{"compound": "monoclinic Al2GaScInN5", "space_group": "Cm", "method": "PET-OMAD-S (machine-learned potential)", "shear sound speed (polycrystalline) [km/s]": 3.800, "Debye temperature from elastic wave velocities [K]": 549.2}
{"compound": "monoclinic Ag3CuNi", "space_group": "Cm", "method": "EAM (force field)", "shear sound speed (polycrystalline) [km/s]": 1.838, "Debye temperature from elastic wave velocities [K]": 248.8}
{"compound": "orthorhombic AlZr2Zn3Ir6", "space_group": "Immm", "method": "PET-OMat-S (machine-learned potential)", "shear sound speed (polycrystalline) [km/s]": 2.390, "Debye temperature from elastic wave velocities [K]": 321.5}
{"compound": "orthorhombic Sn2VTa", "space_group": "Imm2", "method": "PET-MAD-S 1.6 (machine-learned potential)", "shear sound speed (polycrystalline) [km/s]": 2.736, "Debye temperature from elastic wave velocities [K]": 325.1}
{"compound": "orthorhombic TiZrNa2RbCsO6", "space_group": "Amm2", "method": "MACE-MPA-0 (machine-learned potential)", "shear sound speed (polycrystalline) [km/s]": 2.175, "Debye temperature from elastic wave velocities [K]": 280.1}
{"compound": "orthorhombic ZnCd3S2Te2", "space_group": "Pmm2", "method": "PBEsol", "shear sound speed (polycrystalline) [km/s]": 1.784, "Debye temperature from elastic wave velocities [K]": 197.7}
{"compound": "BaSrCa2S4", "space_group": "Cmmm", "method": "PET-OMAD-S+D3(BJ) (machine-learned potential)", "shear sound speed (polycrystalline) [km/s]": 3.121, "Debye temperature from elastic wave velocities [K]": 352.3}
{"compound": "orthorhombic AuPt", "space_group": "Pmma", "method": "PBEsol", "shear sound speed (polycrystalline) [km/s]": 1.461, "Debye temperature from elastic wave velocities [K]": 195.6}
{"compound": "monoclinic Tl3KSr2O4", "space_group": "Cm", "method": "r²SCAN+D3(BJ)", "shear sound speed (polycrystalline) [km/s]": 1.577, "Debye temperature from elastic wave velocities [K]": 191.1}
{"compound": "tetragonal Cd2SiGeN4", "space_group": "I-4", "method": "MACE-MPA-0+D3(BJ) (machine-learned potential)", "shear sound speed (polycrystalline) [km/s]": 3.180, "Debye temperature from elastic wave velocities [K]": 457.1}
{"compound": "Sr2Ag2NiO2Se2", "space_group": "I4/mmm", "method": "PBEsol", "shear sound speed (polycrystalline) [km/s]": 2.231, "Debye temperature from elastic wave velocities [K]": 286.6}
{"compound": "triclinic Hg2AsI2", "space_group": "P-1", "method": "rVV10", "shear sound speed (polycrystalline) [km/s]": 1.063, "Debye temperature from elastic wave velocities [K]": 109.0}
{"compound": "rhombohedral AuCo3Ca2", "space_group": "R-3m", "method": "PBEsol", "shear sound speed (polycrystalline) [km/s]": 2.464, "Debye temperature from elastic wave velocities [K]": 324.1}
{"compound": "rhombohedral BiAgK2Rb3Sb", "space_group": "R3m", "method": "PBEsol", "shear sound speed (polycrystalline) [km/s]": 1.289, "Debye temperature from elastic wave velocities [K]": 126.4}
{"compound": "TaNb5Si4", "space_group": "P4/m", "method": "PET-OMat-S (machine-learned potential)", "shear sound speed (polycrystalline) [km/s]": 3.598, "Debye temperature from elastic wave velocities [K]": 472.8}
{"compound": "monoclinic CuMnSr4O6", "space_group": "C2/m", "method": "CHGNet 0.3.0 (machine-learned potential)", "shear sound speed (polycrystalline) [km/s]": 2.795, "Debye temperature from elastic wave velocities [K]": 375.3}
{"compound": "tetragonal Zn2RhGd3", "space_group": "P4/mmm", "method": "PBEsol", "shear sound speed (polycrystalline) [km/s]": 1.826, "Debye temperature from elastic wave velocities [K]": 219.4}
{"compound": "monoclinic Al2In2S2TeSe", "space_group": "Pm", "method": "PBEsol", "shear sound speed (polycrystalline) [km/s]": 1.991, "Debye temperature from elastic wave velocities [K]": 227.4}
{"compound": "orthorhombic Sn4V4ZrHf3", "space_group": "Amm2", "method": "SevenNet-0 (machine-learned potential)", "remark": "doubtful: it relaxed to a cell whose proportions differ from the given one's by over 8%", "shear sound speed (polycrystalline) [km/s]": 1.209, "Debye temperature from elastic wave velocities [K]": 149.8}
{"compound": "Mn4RhAu3", "space_group": "I4/mmm", "method": "PBEsol", "remark": "not the ground state", "shear sound speed (polycrystalline) [km/s]": 1.844, "Debye temperature from elastic wave velocities [K]": 250.3}
{"compound": "monoclinic CdZnCa2Si2", "space_group": "C2/m", "method": "PBEsol", "shear sound speed (polycrystalline) [km/s]": 3.125, "Debye temperature from elastic wave velocities [K]": 369.8}
{"compound": "AlInGa2S4Se2", "space_group": "P1", "method": "SevenNet-0+D3(BJ) (machine-learned potential)", "shear sound speed (polycrystalline) [km/s]": 2.029, "Debye temperature from elastic wave velocities [K]": 237.0}
{"compound": "monoclinic GaAlSc2N4", "space_group": "C2/m", "method": "PBEsol", "shear sound speed (polycrystalline) [km/s]": 5.149, "Debye temperature from elastic wave velocities [K]": 790.2}
{"compound": "AlB2-type Zn2Sc", "method": "PBEsol", "shear sound speed (polycrystalline) [km/s]": 3.144, "Debye temperature from elastic wave velocities [K]": 405.8}